According to PBE, tetragonal Al2GaAs3 (I-4m2) (+3% biaxial strain in the (110) plane) has an electron band mass of 0.06 m₀.
At the r²SCAN level, LaFeAl2O6 (R32) (on the lattice of LaLuAl2O6) shows an electron band mass of 1.67 m₀.
According to PBEsol, monoclinic PNbS4 (Cm) (remark: doubtful) has an electron band mass of 0.33 m₀.
According to GFN1-xTB (tight binding), TiO2(B) (-3% biaxial strain in the (001) plane) (remark: doubtful) has an electron band mass of 2.12 m₀. When unstrained TiO2 (anatase, I41/amd) is measured, the electron mass is 1 m_e (smallest effective mass, slightly oxygen-deficient).
At the PBEsol level, monoclinic ScTaO4 (P21) (+4.5% biaxial strain in the (100) plane, other dimensions held) (remark: doubtful) shows an electron band mass of 2.34 m₀.
At the PBE+D3 level, CuAu-ordered Ga2PAs (P-4m2) (-0.8% biaxial strain in the (001) plane) shows an electron band mass of 0.06 m₀.
According to PBE, Sr2HfSnO6 (P4/m) (+1.6% uniaxial strain along [100], other dimensions held) (remark: doubtful) has an electron band mass of 0.37 m₀.
At the GLLB-SC level, α-Li3Sb shows an electron band mass of 0.31 m₀.
According to rev-vdW-DF2, trigonal MoWSSe3 (P3m1) (-1.5% uniaxial strain along [0001]) (remark: doubtful) has an electron band mass of 0.56 m₀.
At the vdW-DF-C09 level, trigonal Lu2InGaO6 (P-3m1) (on the lattice of Sc2InGaO6) shows an electron band mass of 0.26 m₀.
According to PBEsol, SnSiO4 (C2/m) has an electron band mass of 0.56 m₀.
According to PW91, orthorhombic GeZrO4 (Cmmm) has an electron band mass of 0.33 m₀.